Computed values

| Formula | Case | Theory | Remark | Result |
|---|---|---|---|---|
| methylated a-SiO2 representing SiOCH, with surface densities of 2.8 nm⁻² for Si-CH3 and 1.4 nm⁻² for OH | reaction O-H* + AlMe3 → O-AlMe2* + CH4 (AlMe3 = trimethylaluminium), 1.45 nm² surface unit cell | r²SCAN+rVV10 | one patch of a glass that a learned potential made; the slab may have a lower form | Bader charge of the reacting O atom at the transition state -1.57 e; Bader charge of the reacting H atom at the transition state 0.54 e; Bader charge of the reacting Al atom at the transition state 2.42 e; Bader charge of the reacting C atom at the transition state -0.67 e |
| bare α-Al2O3(0001) | reaction SiMe3Cl → SiMe3* + Cl* (dissociative adsorption), 1.37 nm² cell | r²SCAN+rVV10 | - | Bader charge of the reacting O atom at the transition state -1.69 e; Bader charge of the reacting Al atom at the transition state 2.57 e; Bader charge of the reacting Si atom at the transition state 2.80 e; Bader charge of the reacting Cl atom at the transition state -0.79 e |
| amorphous HfO2 with 6.7×10¹⁴ OH/cm² | reaction O-H* + HfCp2Me2 → O-Hf(C5H5)2Me* + CH4 (HfCp2Me2 = bis(cyclopentadienyl)dimethylhafnium), 1.19 nm² surface unit cell | r²SCAN+rVV10 | one patch of a glass that a learned potential made | Bader charge of the reacting O atom at the transition state -1.31 e; Bader charge of the reacting H atom at the transition state 0.50 e; Bader charge of the reacting Hf atom at the transition state 2.24 e; Bader charge of the reacting C atom at the transition state -0.43 e |